DFT results

Within r2SCAN+rVV10//rev-vdW-DF2, CH3C(CH2)NCCH2 adspecies on the Si termination of CoSi2(111) (remark: the same calculation in rev-vdW-DF2 missed its lab check on binding energies) is found to have a ΔG_ads (harmonic approximation, 200 °C, 10 Pa) of -1.22 eV, a ΔG_ads (harmonic approximation, 300 °C, 10 Pa) of -0.92 eV and a ΔG_ads (harmonic approximation, 400 °C, 10 Pa) of -0.62 eV.
Within r2SCAN+rVV10//rev-vdW-DF2, the reaction Al(CH3CH(CH2)CH3)3(g) + RuCp2(g) → RuAl(s) + 2 CpH(g) + 3 CH3C(CH2)CH3(g) + 1/2 H2(g) (remark: this method missed its lab check, putting depositions too far uphill) is found to have a reaction energy (electronic) of 1.10 eV, a free energy of reaction, ΔGr, at 200 °C and a partial pressure of 1 bar for each gas of -1.94 eV, a free energy of reaction, ΔGr, at 300 °C and a partial pressure of 1 bar for each gas of -2.51 eV and a free energy of reaction, ΔGr, at 400 °C and a partial pressure of 1 bar for each gas of -3.08 eV.
Within LAK + Boltzmann transport with a constant mean free path, L12 PdCu3 (Pm-3m) (r2SCAN structure) (remark: the same calculation in r2SCAN missed its lab check) is found to have a low-field Hall coefficient R0 at T = 295 K of -0.554 ×10⁻¹⁰ m³/C.
The platinum-vacancy pair (Pt(Ni)–V(Ni)) in MnP-type NiSi (minimum-energy geometry along the jump path) was studied in DFT (r2SCAN) (remark: a rival form or path lies close; not checked against measurements), where its Ω_rel equals 3.7 Å3.
Within RPBE, a substitutional ruthenium atom in fcc Ir (remark: the same calculation in PBEsol missed its lab check) is found to have an isotropic elastic dipole (positive for lattice expansion) of -1.6 eV.
the reaction tmm* → CH2C(CH)CH2* + H* on Al-terminated θ-CuAl2(001) (tmm: trimethylenemethane) was studied in optB88-vdW//rev-vdW-DF2 (remark: the same calculation in rev-vdW-DF2 missed its lab check; the surface itself rearranges), where its reaction barrier measured from the adsorbed reactant equals 1.82 eV.
the gas-phase dissociative electron attachment e⁻ + Hguan → (CH3)2CHNHC(N(CH3)2)NC(CH3)2 + H⁻ (parent molecule: N,N'-diisopropyl-N'',N''-dimethylguanidine) was studied in r2SCAN-D4//ωB97X-D3(BJ) (remark: not checked against measurements), where its thermochemical onset at 0 K equals 2.79 eV.
the gas-phase oxidative addition Ru(chd)(CO)2 + SiH2Cl2 → RuH(SiHCl2)(chd)(CO)2 (chd: 1,3-cyclohexadiene) was studied in ωB97X-D3(BJ), where its Hirshfeld charge of Ru in the first reactant equals 0.30 e, its Si–H bond length (reacting bond, second reactant) equals 1.47 Å, its Mayer bond index for the Si-H bond that reacts in the second reactant equals 0.94 and its Hirshfeld (stockholder) charge of silicon in the second reactant equals 0.35 e.
the gas-phase reaction WOCl4 → WOCl3 + Cl was studied in ωB97M-V//PBE0-D3(BJ), where its bond dissociation energy at 298 K (as an enthalpy) equals 269.1 kJ mol⁻¹, its Gibbs free energy change of the reaction at 298 K and 1 bar equals 221 kJ mol⁻¹, its Gibbs free energy change of the reaction at 500 K and 1 bar equals 189 kJ mol⁻¹ and its Gibbs free energy change of the reaction at 700 K and 1 bar equals 157 kJ mol⁻¹.
Within ωB97M-V//r2SCAN+rVV10, O3 adsorbed on the amorphous Al2O3 surface carrying 7.2 OH per square nanometre (non-dissociative adsorption, θ = 0.90 nm⁻²) (remark: not checked against measurements; one small patch, and a learned potential made the glass; the surface is metastable, as it has a lower form) is found to have an adsorption energy (negative if bound) of -0.44 eV.
GaN:Lu (33.3 cat%), layered hexagonal structure with the layers fixed flat (unstressed, disorder represented by a single Ga32Lu16N48 quasirandom cell) was studied in HSE06 on r2SCAN+rVV10 geometries (remark: not checked against measurements), where its VBO vs. wurtzite phase, anion-site alignment equals 0.88 eV and its ΔEc relative to wurtzite (anion-aligned) equals -0.06 eV.
the N-site O impurity paired with one Ga vacancy at the (10-10) wall between 180° domains in wurtzite GaN (IDB* zigzag wall, q = -2, defect sites (0.333, 0.667, 0) and (0.333, 0.667, -0.5) in the paraelectric reference cell, 99 Å² of wall per defect, wall kept planar as it moves) was studied in HSE06 on r2SCAN+rVV10 geometries (remark: not checked against measurements), where its domain-wall motion barrier without the defect, for the same wall area equals 3.425 eV.
Zn migration by the vacancy mechanism in MoSi2 (I4/mmm) (on Si's site, paired with a vacancy of Si) was studied in RPBE on r2SCAN geometries (remark: the same calculation in r2SCAN missed its lab check; may not be converged with the cell's size), where its Ea for diffusion at constant cv equals 0.84 eV.
Within r2SCAN+rVV10//rev-vdW-DF2, CHCCCH(ads) on Mo(321) (remark: the same calculation in rev-vdW-DF2 missed its lab check) is found to have an adsorption energy E_ads (negative = bound) of -6.17 eV and an E_f (vs. CH4(g), H2(g)) of 3.56 eV.
(cyclopentadienyl)tris(dimethylamido)hafnium adsorbed on a full inhibitor layer of diethyl sulfide (bound by Et2S → C2H5S* + C2H5*; 2.5 per nm²) on bare Ru(0001) (1.57 nm² cell) was studied in r2SCAN+rVV10, where its shortest distance from the molecule's Hf to an inhibitor's H equals 3.16 Å, its precursor Hf height relative to the top of the undisturbed layer (highest heavy atom) equals 2.7 Å and its Q_Bader(adsorbate) equals 0.01 e.
Within ωB97X-D3(BJ), gaseous IrOCl2⁺ (singlet, cation of: dichlorooxoiridium) is found to have a zero-point vibrational energy (ZPVE) of 0.161 eV.
An O atom (bonded to 2 Ga and 1 Zn; 3.60 Å from the defect) at interstitial H (charge -1; as a hydroxyl; nearest metals Ga at 2.5 Å, Ga at 2.5 Å, Zn at 2.9 Å, Ga at 3.0 Å and Ga at 3.2 Å) in gallium zinc oxide (amorphous, 2 Ga per 1 Zn) was studied in HSE06 on r2SCAN geometries (remark: such values missed their lab check; a learned potential made the glass; metals trap two of the electrons, and in HSE06 such forms are almost never as stable as charge +1; includes a lasting rearrangement of the glass), where its NQCC C_Q for ¹⁷O equals 4.79 MHz.
Within DFT (r2SCAN), a regular Si-O bond near the interface of SiO2 on Si0.75Ge0.25(001) strained to Si (0.6 Å into the Si0.75Ge0.25 from interface 1, total charge 0, reaction: Si-O + H2O → Si-OH + H-O) (remark: one path at one site in one model; not checked against measurements) is found to have a relative energy of the initial state (zero: separated neutral site and H2O gas molecule) of -0.07 eV and a transition-state energy relative to the isolated neutral site and gas-phase H2O of 1.57 eV.
Within rev-vdW-DF2//r2SCAN+rVV10, the reaction HfCl4 → HfCl3* + Cl* at a full inhibitor layer of butanethiol (bound by BuSH → C4H9S* + H*; 5.1 per nm²) on clean C54-TiSi2(001) (supercell area of 1.57 nm²) (remark: not checked against measurements; an unconfirmed saddle; the inhibitors move aside, over an unknown barrier; the slab has a lower form) is found to have a transition-state energy relative to the separated reactants of 2.07 eV, an Ea from the adsorbed state of 2.43 eV and a ΔETS, inhibited minus uninhibited surface, each at its best site of 5.29 eV.
An O vacancy (charge +1; the missing O was bonded to 2 In and 2 Ga; nearest metals Ga at 1.8 Å, Ga at 1.9 Å, In at 2.2 Å, In at 2.4 Å and Ga at 3.5 Å) in amorphous In-Ga-Zn oxide (In:Ga:Zn = 3:2:1) was studied in HSE06 on r2SCAN geometries (remark: not checked against measurements; a learned potential made the glass; this form is never the stable one in HSE06), where its second-moment width √M2 of the full In, Ga and H ESR hyperfine envelope equals 38.4 mT, its standard deviation σ of the entire In, Ga and H hyperfine pattern in ESR after removing the nucleus with the largest contribution equals 22.8 mT and its normalized participation ratio of the spin density (~170-atom cell) equals 0.050.
Within optB88-vdW//rev-vdW-DF2, the reaction Al(CH3CH(CH2)CH3)2(Me-amd)* → Al(CH3CH(CH2)CH3)2* + Me-amd* on Al/Rh-terminated RhAl(110) (Me-amd: N,N'-dimethylacetamidinate) (remark: this method puts whole depositions too far uphill) is found to have a ΔE of reaction with adsorbates at infinite separation of -0.11 eV.
Within r2SCAN+rVV10, a free-standing wurtzite (P6_3mc) ZnO(11-20) slab with 10 cation layers (with 1 adsorbed NH3 per face in a 29 Å² surface unit cell) (remark: not checked against measurements) is found to have an interlayer separation Δz between cation planes 1 and 2 (plane 1 at the surface, two-face average) of 1.440 Å, an interlayer separation Δz between cation planes 2 and 3 (plane 1 at the surface, two-face average) of 1.666 Å, an interlayer separation Δz between cation planes 3 and 4 (plane 1 at the surface, two-face average) of 1.592 Å, an interlayer separation Δz between cation planes 4 and 5 (plane 1 at the surface, two-face average) of 1.627 Å and an interlayer separation Δz between cation planes 5 and 6 (plane 1 at the surface, two-face average) of 1.604 Å.
Within CCSD(T)//ωB97X-D3(BJ), the gas-phase dissociative electron attachment e⁻ + TeEtF → TeF + C2H5⁻ (remark: not checked against measurements) is found to have a thermochemical onset at 0 K of 2.46 eV.
Within optB88-vdW//rev-vdW-DF2, Mo(NH3)F6* → MoF6* + NH3* on the Mo/N-terminated β-Mo2N(001) surface (remark: the same calculation in rev-vdW-DF2 missed its lab check) is found to have a reaction barrier measured from the adsorbed reactant of 1.02 eV.
The reaction H* + H* → H2(g) (recombinative desorption) at two bonded surface atoms (Ga-H and N-H) on otherwise clean GaN(11-20) surface (surface supercell of 1.14 nm²) was studied in transition-state theory on rev-vdW-DF2//r2SCAN+rVV10 (remark: r2SCAN+rVV10 missed its lab check on barriers), where its log10 k (k in s⁻¹) at 700 °C equals 3.2, its log10 k (k in s⁻¹) at 900 °C equals 4.9 and its log10 k (k in s⁻¹) at 1100 °C equals 6.1.
Within DFT (r2SCAN), an O atom (bonded to 2 In and 2 Zn; 2.94 Å from the defect) at an O vacancy holding one H (charge -1; as H on metal; the missing O was bonded to 3 In; nearest metals In at 1.9 Å, In at 2.2 Å, In at 2.4 Å, In at 2.5 Å and Ga at 3.6 Å) in amorphous multicomponent oxide with In, Ga and Zn cations in a mole ratio of 5:1:6 (remark: such values missed their lab check; a learned potential made the glass; it may ionize in a larger cell; metals trap two of the electrons, and in HSE06 such forms are almost never as stable as charge +1; includes a lasting rearrangement of the glass) is found to have a NQCC C_Q for ¹⁷O of -1.30 MHz and an EFG tensor asymmetry of 0.38.
Within hybrid DFT (HSE06), B on Si's site next to N on Si's site in diamond cubic Si (Fd-3m) (in its lowest form at each charge) is found to have a hydrostatic strain-induced shift in formation energy for charge state q = 0 at ΔV/V = -1.5% of -276 meV, a hydrostatic strain-induced shift in formation energy for charge state q = 0 at ΔV/V = +1.5% of 262 meV, an E_f(ε) − E_f(0) for charge state q = 0, biaxial strain ε = -2% in the (001) plane, most favorable orientation of -491 meV, an E_f(ε) − E_f(0) for charge state q = 0, biaxial strain ε = +2% in the (001) plane, most favorable orientation of 415 meV, a change in defect formation energy at -1% strain under uniaxial stress along [110] for charge state 0, most favorable orientation of -181 meV and a change in defect formation energy at +1% strain under uniaxial stress along [110] for charge state 0, most favorable orientation of 25 meV.
Ge (Fd-3m) (in tension along [210], other stresses relaxed) was studied in HSE06 on r2SCAN geometries (remark: the same calculation in r2SCAN missed its lab check; a rough estimate, from a coarse k-mesh), where its ideal tensile strength (ITS) estimate at the critical strain from r2SCAN equals 14.3 GPa.
Within ωB97M(2) with measured sublimation enthalpies, the reaction Rh(acac)3(g) + 3/2 CH3CH2OH(g) → Rh(s) + 3 Hacac(g) + 3/2 CH3CHO(g) (Hacac: acetylacetone (enol), acac: acetylacetonate) (remark: the same calculation in ωB97M-V missed its lab check) is found to have an enthalpy of reaction at 298 K of 0.47 eV.
A Zn atom (neighbours O at 1.88, 2.02, 2.04 and 2.13 Å; H at 1.70 Å; nearest metal Zn at 2.71 Å; 1.7 Å from the defect) at interstitial H (charge 0; as H on metal; nearest metals Zn at 1.7 Å, Zn at 1.7 Å, Zn at 2.6 Å, Zn at 2.7 Å and Zn at 3.0 Å) in amorphous InGaZnO4 (cooled at 270 K/ps) was studied in DFT (r2SCAN) (remark: a learned potential made the glass; this form is never the stable one in HSE06), where its s contribution to the local spin moment in the PAW sphere equals -0.005 electrons, its p-electron spin moment of the atom within its PAW sphere equals -0.003 electrons and its on-site d spin population (PAW sphere) equals 0.072 electrons.
The reaction N-H* + MoCl5 → N-MoCl4* + HCl at a full inhibitor layer of octylphosphonic acid (bound by OctPO3H2 + NH2* → PC8H18O3* + NH3; 4.3 per nm²) on non-crystalline Si3N4 with 4.3 surface NH2 and 4.3 surface NH per square nanometer (cell footprint 1.16 nm², gas pressure set to 10 Pa) was studied in transition-state theory on HSE06-D3(BJ)//r2SCAN+rVV10 (remark: not checked against measurements; from a constrained structure, not a true saddle; its edge-sharing tetrahedra may be unusually reactive; one patch of a glass that a learned potential made; other bonds change too; the final products' energy is unknown; the slab has a lower form; with estimated vibrations), where its lg(r_net / s⁻¹) per site, competing pathways excluded, T = 250 °C equals -40.8, its lg(r_net / s⁻¹) per site, competing pathways excluded, T = 400 °C equals -32.1 and its lg(r_net / s⁻¹) per site, competing pathways excluded, T = 550 °C equals -26.6.
the gas-phase dissociation MoCp(NH2) → Mo(NH2) + Cp was studied in ωB97M-V//ωB97X-D3(BJ) (remark: not checked against measurements; a structure keeps a stray imaginary mode), where its BDE at 0 K equals 3.86 eV.